Calculated properties

* electron-attachment-induced cleavage of vapor-phase LuH2 into neutral LuH and the atomic hydrogen anion: r2SCAN-D4//ωB97X-D3(BJ) (remark: not checked against measurements) thermochemical threshold energy at 0 K 1.91 eV
* the gas-phase dissociative electron attachment e⁻ + WCl5(SH) → WCl4(SH) + Cl⁻: PBE0-D3(BJ)//ωB97X-D3(BJ) (remark: not checked against measurements) thermochemical threshold energy at 0 K -1.67 eV